Calculated properties

| crystal | symmetry | theory | remark | result |
|---|---|---|---|---|
| SrPt3Ag2 | P6/mmm | r²SCAN | - | formation energy from the elements -0.47 eV atom⁻¹ |
| Cu2FeSn3S8 | R-3m, no. 166 | HSE | - | theoretical smallest direct band-gap energy Eg,dir 1.17 eV |
| IrPd5 | Cmmm, no. 65 | r²SCAN | - | (ρλ)_max (worst transport axis) 8.57 ×10⁻¹⁶ Ω m²; transport spin polarization -1 % |
| C14 LuTc2 | - | r²SCAN | - | small-sphere absorption in water over the 400–700 nm range 12 μm²/μm³; small-sphere absorption in water over the 700–1350 nm range 3.0 μm²/μm³ |
| Ni2RhPt5 | Pbam, no. 55 | r²SCAN | - | mean Bader basin volume V_Bader of Ni 9.9 Å³; mean Bader basin volume V_Bader of Rh 13.7 Å³; mean Bader basin volume V_Bader of Pt 15.9 Å³ |
| Zr2Cu2Sn | P4/mbm, no. 127 | r²SCAN | - | per-atom electron population of the occupied Sn(5p) states 3.3; occupied Sn 5p band center relative to the Fermi level -3.26 eV |
| Sm3Si2O6Cl5 | C2/m, no. 12 | r2SCAN shifted to the HSE06 gap | 4f levels left out | threshold energy for direct absorption of 1 per micrometer 6.30 eV; theoretical absorption threshold measured from the band-gap energy 0.23 eV; threshold energy for direct absorption of 10 per micrometer 6.65 eV; 589 nm absorption coefficient due to k-conserving transitions 0.00 per μm; theoretical maximum power conversion efficiency of a 0.5 μm thick solar cell from direct absorption 0.0 % |
| CsPtUTe3 | Cmcm, no. 63 | r2SCAN+rVV10 | - | formation energy from the elements -0.95 eV atom⁻¹ |
| Sc5MnPt6 | Immm, no. 71 | r²SCAN | - | partial DOS of Sc 3d states at EF per eV and Sc atom 0.48; partial DOS of Mn 3d states at EF per eV and Mn atom 0.18; partial DOS of Pt 5d states at EF per eV and Pt atom 0.22 |
| LaZr3N4 | P6_3/mmc, no. 194 | r²SCAN | - | Vzz at the La nucleus -28.0 ×10²¹ V/m²; La-site field-gradient asymmetry parameter 0.00; magnitude of CQ(La) 139 MHz; position of the highest-frequency peak in the lanthanum NQR spectrum 29.8 MHz |
| Sr2PtGe2 | C2/m, no. 12 | r²SCAN | - | imaginary part of the interband dielectric function at 0.5 eV 38; imaginary part of the interband dielectric function at 0.75 eV 21; imaginary part of the interband dielectric function at 1 eV 14; imaginary part of the interband dielectric function at 1.25 eV 12; imaginary part of the interband dielectric function at 1.5 eV 11; imaginary part of the interband dielectric function at 2 eV 9.7 |
| CaNi5Sn3 | Cmcm, no. 63 | r²SCAN | - | electronic DOS at the Fermi energy 0.58 per eV per atom |
| RhPtSb4 | P2_1/c, no. 14 | r²SCAN | - | V/N 22.6 Å3/atom |
| Sr2H2IBr | P4mm | r2SCAN+rVV10 | - | V/N 23.6 Å3/atom |
| Y4SiBiSe2 | P2/m, no. 10 | r2SCAN+rVV10 | - | partial DOS of Y 4d states at EF per eV and Y atom 0.40; partial DOS of Si 3p states at EF per eV and Si atom 0.092; partial DOS of Bi 6s states at EF per eV and Bi atom 0.002; partial DOS of Bi 6p states at EF per eV and Bi atom 0.091; partial DOS of Se 4p states at EF per eV and Se atom 0.052 |
| BaZnAs | C2/m, no. 12 | r2SCAN+rVV10 | - | mean Bader basin volume V_Bader of Ba 28.9 Å³; mean Bader basin volume V_Bader of Zn 20.8 Å³; mean Bader basin volume V_Bader of As 37.0 Å³ |